We ran BEEF-vdW on rescaled rev-vdW-DF2 geometries on C substituting for one Si atom at a depth of 4.9 Å in Ni/Si-terminated NiSi(111) (axes b < a < c) (remark: the same calculation in rev-vdW-DF2 missed its lab check on pure metals) and found that its substitution energy of C for Si (C referenced to gas-phase CH4 minus 2 H2, Si to solid Si) is 4.40 eV.
When polar orthorhombic HfO2 (space group 29) with cation-site Nd at 6.25% and compensating O vacancies on 1.56% of the O sublattice ((001) film at +2% biaxial strain, one quasi-random Hf30Nd2O63 cell, single domain, axis 1 the long one and 3 along the polarization as counted from fluorite) is calculated with DFT (PBEsol) (remark: not checked against measurements), the piezoelectric modulus d33,f of a laterally clamped film along the surface normal is -6.32 pm/V.
We ran r2SCAN meta-GGA on a Ga atom (bonded to 4 O; 3.95 Å from the defect) at interstitial H (charge -1; as a hydroxyl; nearest metals Ga at 2.3 Å, Zn at 2.4 Å, Ga at 2.5 Å, Ga at 2.6 Å and Ga at 2.7 Å) in a-Ga-Zn-O (cation ratio Ga:Zn = 5:1) (remark: such values missed their lab check; a learned potential made the glass; metals trap two of the electrons, and in HSE06 such forms are almost never as stable as charge +1; includes a lasting rearrangement of the glass) and found that its ⁷¹Ga NMR quadrupolar coupling parameter C_Q is -19.6 MHz and its asymmetry parameter η of the electric field gradient tensor is 0.84.
When an O atom (bonded to 2 In and 1 Ga; 3.27 Å from the defect) at interstitial H (charge +1; as a hydroxyl; nearest metals Zn at 2.5 Å, Zn at 2.6 Å, Ga at 2.7 Å, In at 2.7 Å and In at 2.9 Å) in amorphous 2:2:1 indium-gallium-zinc oxide is calculated with HSE06 on r2SCAN geometries (remark: such values missed their lab check; a learned potential made the glass), the ¹⁷O quadrupole coupling C_Q (eQV_zz/h) is 4.20 MHz.
We ran PBEsol ΔSCF on r2SCAN+rVV10 geometries on a surface Mo atom (bonded to 10 Mo, and to Cl of the adsorbate; level with the adsorbate-free surface's top heavy atom; one of 2 alike) beside reacted MoO2Cl2 (split into ClMo (on Mo), 2 × O (on Mo) and Cl (on Mo)) on pristine Mo(110) (coverage 0.89 per nm²) (remark: its lab check passed, but had no case like this; other products may be lower) and found that its Mo 3d5/2 core-level binding energy (CLBE, Fermi-level reference, aligned to one measured peak) is 227.65 eV and its ΔE_B(Mo 3d5/2) relative to the substrate line is -0.25 eV.
When the reaction H* + H* → H2(g) (recombinative desorption) at neighbouring atoms of two dimers in one row (Si-H and Si-H) on Si(001)-(2×1)-H surface, one P atom located just below the surface reaction site (2.36 nm² cell) is calculated with rev-vdW-DF2//r2SCAN+rVV10 (remark: not checked against measurements), the ΔE_rxn (separated products) is 1.12 eV, the reaction energy to the adsorbed products, before desorption is 1.08 eV and the desorption energy of the volatile product is 0.05 eV.
When an added W atom in a-Ir45Ta55 (relaxed from the largest voids, mean over sites) is calculated with RPBE on r2SCAN geometries (remark: the same calculation in r2SCAN missed its lab check; a learned potential made the glass; single hops understate the barrier to diffusion), the lowest single-hop migration barrier is 1.51 eV.
We ran r2SCAN with semicore states on an O atom (bonded to 1 Ga and 2 Zn at 1.80 to 1.95 Å) in amorphous In-Ga-Zn oxide (In:Ga:Zn = 1:1:2) (defect-free, quenched sample 4) (remark: such values missed their lab check; a learned potential made the glass) and found that its ¹⁷O quadrupole coupling C_Q (eQV_zz/h) is 5.00 MHz.
When an In atom (neighbours O at 2.03, 2.07, 2.09, 2.21 and 2.28 Å; nearest metal Zn at 2.93 Å; 2.31 Å from the defect) at an O vacancy (charge +1; the missing O was bonded to 1 In and 2 Ga; nearest metals Ga at 1.8 Å, Ga at 2.0 Å, In at 2.3 Å, Ga at 3.4 Å and Zn at 3.6 Å) in amorphous 2:3:1 indium-gallium-zinc oxide is calculated with r2SCAN meta-GGA (remark: a learned potential made the glass; this form is never the stable one in HSE06), the atomic s spin population ρ_s in the PAW sphere is 0.004 electrons, the atomic p spin population (PAW sphere) is 0.001 electrons and the d spin density integrated over the atom's PAW sphere is 0.003 electrons.
We ran optB88-vdW//rev-vdW-DF2 on PF3 adsorbed on Ni-terminated δ-Ni2Si(100) (axes b < a < c) (remark: the same calculation in rev-vdW-DF2 missed its lab check) and found that its energy of adsorption (negative = exothermic) is -1.62 eV and its formation energy referenced to gas-phase HF, PH3 and H2 is -3.17 eV.
When Al(dmap)I adsorbed on Al-terminated θ-CuAl2(001) (dmap: 1-dimethylamino-2-propoxide) is calculated with rev-vdW-DF2, the shortest Al-Al bond length at the adsorbate/surface interface is 2.57 Å, the nearest surface Al distance from adsorbate O is 1.90 Å, the d_max(C-C) within the adsorbate is 1.53 Å, the intramolecular Al–O bond length of the adsorbed species is 1.87 Å, the intramolecular C–O bond length of the adsorbed species is 1.45 Å and the intramolecular Al–N bond length of the adsorbed species is 2.10 Å.
We ran r2SCAN meta-GGA on 1/2[1-10](110) slip in indium monophosphide (InP) (space group F-43m, #216) (remark: not checked against measurements) and found that its unstable stacking fault energy γ_usf with relaxation only normal to the slip plane is 1258 mJ/m², its fraction of the full slip at which the generalized stacking fault energy peaks, relaxed only along the normal is 0.5 and its maximum restoring stress, relaxation along the plane normal only is 10.18 GPa.
We ran r2SCAN with a full core hole on an O atom (of a hydroxyl; neighbours Ga at 1.86 Å (which has 4 O), In at 2.14 Å (5 O); H at 1.038 Å; 1.04 Å from the defect) at interstitial H (charge +1; as a hydroxyl; nearest metals Ga at 2.4 Å, In at 2.7 Å, Ga at 2.8 Å, In at 2.9 Å and In at 3.1 Å) in a-In-Ga-O (cation ratio In:Ga = 1:1) (1 eV broadening, energy scale calibrated to ZnO's measured peak) (remark: such values missed their lab check; a learned potential made the glass; includes a lasting rearrangement of the glass) and found that its O K-edge XANES onset energy at σ = 0.25 Mb is 532.92 eV, its O K-edge XAS centroid (528–548 eV) is 539.77 eV, its energy of the 1st of 4 peaks in the oxygen K-edge X-ray absorption spectrum is 534.7 eV, its position of the 2nd of 4 oxygen K-edge absorption peaks is 537.6 eV, its energy of the 3rd of 4 peaks in the O K-edge XAS spectrum is 540.5 eV and its O K-edge XAS peak position (4th of 4 peaks) is 543.8 eV.
We ran HSE06 hybrid DFT on a Cr dopant on a Si site in beta-trisilicon tetranitride (charge 0, spin 1, about Cs symmetry, nucleus: Si with 4 N at 1.71 to 1.74 Å, 2.94 Å from the atom with the most spin, mean of 4 alike) (remark: the isotropic part lacks core polarization) and found that its eigenvalue of A(²⁹Si) closest to zero is -7.03 MHz, its ²⁹Si principal hyperfine coupling constant (intermediate in magnitude) is -7.28 MHz and its ²⁹Si A-tensor eigenvalue of greatest magnitude is -9.78 MHz.
When the reaction O(surface) + F2(g) → 2 F(surface) + 1/2 O2(g) on rearranged form of bare β-Ga2O3(010), after replacing 7.3 O per nm² by 2 F each (1.37 nm² cell) is calculated with rev-vdW-DF2//r2SCAN+rVV10 (remark: not checked against measurements; a rebuilt layer, which a real surface needn't reach), the coverage-averaged reaction energy, 0 → this coverage is -4.60 eV.
We ran transition-state theory on HSE06-D3(BJ)//r2SCAN+rVV10 on the reaction O-HfCl3* + H2O → O-HfCl2(OH)* + HCl (co-reactant's ligand exchange; following O-H* + HfCl4 → O-HfCl3* + HCl; the grafted Hf is bonded to one O and one OH of the surface) on α-cristobalite SiO2(101) with 4.9 single silanols per nm² (1.63 nm² cell) (remark: r2SCAN+rVV10 missed its lab check on barriers; the products lie above the transition state) and found that its log10 k_ads→TS (k in s⁻¹) at 400 °C is 6.7.
We ran RPBE//r2SCAN+rVV10 on the reaction N2H4(g) → N2H3* + H* (dissociative adsorption; N2H3 goes to the Ga atom and H to the N atom) at two bonded surface atoms (bare Ga and bare N) on adsorbate-free GaN(11-20) (1.14 nm² cell) (remark: not checked against measurements) and found that its E_ads before reaction (negative = bound) is -1.08 eV and its ΔE from reactants at infinite separation to product is -1.07 eV.
When hcp Ru(11-20) roughened by 0.5 monolayer of its own atoms on random lattice sites (mean of 2 samples, 80 Å² surface cell) is calculated with LAK + Boltzmann transport (remark: the same calculation in r2SCAN missed its lab check), the 1 - p (0 for a specular surface) is 0.811, the excess resistivity × film thickness per surface, thick-film limit, mean over current directions is 6.23 μΩ cm nm, the dρ/d(1/t) per surface in the thick-film limit, J ∥ [0001] is 3.30 μΩ cm nm and the dρ/d(1/t) per surface in the thick-film limit, J ∥ [1-100] is 9.15 μΩ cm nm.
When the aqueous cleavage of the Si-Cl bond of Si(OSiH3)2(OH)-Cl (a cluster model of SiO2 with leftover Cl) by HF (3 further explicit waters, etchant at 1 mol/L, associative path) is calculated with ωB97M-V/SMD//B3LYP-D4 (remark: this method missed its lab check; in ωB97M-V/SMD it lies below a neighboring minimum, so is no barrier from that side), the free energy of the second transition state (Si–Cl bond breaking) relative to the isolated reactants at 25 °C is 20.0 kJ mol⁻¹.
When the Si-P pair (Si on Cu's site and P on Cu's site) in Cu (space group Fm-3m) (108-site supercell, 3.70 Å apart, on lattice sites 3.57 Å apart, sharing 4 host neighbours) is calculated with r2SCAN meta-GGA, the nearest P–Cu separation is 2.49 Å and the off-centre shift of phosphorus relative to its lattice site is 0.08 Å.
We ran r2SCAN meta-GGA on B_i diffusion in body-centered cubic wolfram (path: the lowest for long-range travel) (remark: the same calculation in PBEsol missed its lab check) and found that its volume of migration, defined as +∂E_m/∂p is 0.9 Å^3, its strain derivative of the migration barrier for biaxial strain in the (110) plane (tensile positive), minimum over orientations is -85 meV/%, its strain derivative of the migration barrier for biaxial strain in the (110) plane (tensile positive), maximum over orientations is 104 meV/%, its lower limit over orientations of the slope of hopping barrier versus tensile strain, uniaxial loading along [100] is -97 meV/% and its max. dE_m/dε over orientations (uniaxial stress ∥ [100], tensile ε > 0) is 167 meV/%.
We ran LAK on r2SCAN geometries on an O atom (bonded to 3 In and 1 Zn; 3.44 Å from the defect) at an O vacancy (charge 0; the missing O was bonded to 3 In; nearest metals In at 1.5 Å, In at 1.9 Å, In at 2.9 Å, In at 3.5 Å and In at 3.7 Å) in amorphous 4:1:1 indium-gallium-zinc oxide (remark: such values missed their lab check; a learned potential made the glass; the structure isn't a minimum in HSE06) and found that its ¹⁷O quadrupole coupling C_Q (eQV_zz/h) is 1.71 MHz.
We ran r2SCAN meta-GGA on the Ir-rich planar antiphase boundary with habit plane (1 1 1) and shift vector 1/2[1 -1 1] in IrAl with the CsCl structure and found that its excess volume per area (against the perfect crystal with as many atoms) is 0.24 Å, its minimum Al–Al separation is 2.74 Å, its nearest-neighbour Al–Ir spacing (minimum) is 2.46 Å and its minimum Ir–Ir separation is 2.80 Å.
We ran r2SCAN+rVV10 on a C atom (in C4F3; bonded to F and 2 C) of reacted hexafluorobutadiene (split into C4F3 (on Si and Ti) and 3 × F (on Ti)) on bare (001) surface of C54-TiSi2 (coverage 0.64 per nm²) (remark: the thin slab distorts; the surface is metastable, as it has a lower form; other products may be lower) and found that its internuclear distance of the carbon-fluorine bond is 1.33 Å, its shortest C–C bond length is 1.37 Å, its upper end of the C–C bond-length range is 1.43 Å and its height above the topmost non-hydrogen atom of the adsorbate-free surface is 2.3 Å.
When the gas-phase reaction InMe2Et → InMe2 + Et is calculated with PBE0-D3(BJ) (remark: not checked against measurements), the bond dissociation enthalpy, ΔH_298 is 231.0 kJ mol⁻¹ and the entropy of reaction at 298 K and 1 bar is 167 J/(mol K).
When a Mo dopant on a Be site in wurtzite beryllium monoxide is calculated with HSE06 hybrid DFT, the photoluminescence linewidth at 300 K for recombination of a valence-band hole with the defect in charge state 0 is 0.82 eV.
When gaseous BBr3(CO) (name: tribromo(carbonyl)boron) is calculated with r2SCAN-D4//ωB97X-D3(BJ) (remark: not checked against measurements), the first vertical ionization energy is 9.67 eV, the AIE is 9.66 eV, the EA_v is 0.78 eV, the EA_ad is 1.93 eV and the vertical detachment energy (VDE) of the anion is 3.07 eV.
When the first transition state in the aqueous cleavage of the Si-O bond of Si(CH3)3-OSi(OH)3 (a cluster model of a silylated oxide or low-k film) by acetic acid (3 further explicit waters, etchant at 1 mol/L, associative path; at this point: Si-O forms and 2 H transfers) is calculated with ωB97M-V/SMD//B3LYP-D4, the Si(central)–O(leaving) Wiberg index is 0.49, the IAO atomic charge at the Si centre is 1.49 e, the IAO charge q(O) of the leaving atom is -1.00 e and the Si-O WBO (bond being formed) is 0.23.
When the 3-layer microtwin on (111) in boron monoarsenide (BAs) (space group F-43m, #216) (both faces together) is calculated with r2SCAN meta-GGA (remark: not checked against measurements), the fault energy per unit area is 32.9 mJ/m² and the unrelaxed fault energy is 42.5 mJ/m².
When an isolated pair of neutral Rb and Mo atoms (lowest electronic state found, positive if the Mo end is positive) is calculated with scalar-relativistic r2SCAN, the electric dipole moment μ(r = 2.4 Å) is -5.53 D, the electric dipole moment μ(r = 2.6 Å) is -5.17 D, the electric dipole moment μ(r = 2.8 Å) is -4.94 D and the electric dipole moment μ(r = 3 Å) is -4.81 D.
When carbon (C) (space group Fd-3m, #227) (in compression along [100], other stresses relaxed) is calculated with DFT (PBEsol), the true compressive stress at 24% compression is 205.1 GPa, the true compressive stress at 26% compression is 208.3 GPa, the true compressive stress at 28% compression is 208.3 GPa and the true compressive stress at 30% compression is 203.7 GPa.
We ran HSE06 hybrid DFT on a Cu interstitial defect in β-moly disilicide and found that its nearest-neighbor Cu-Si distance (charge state +1) is 2.07 Å and its nearest-neighbor Cu-Si distance (charge state 0) is 2.08 Å.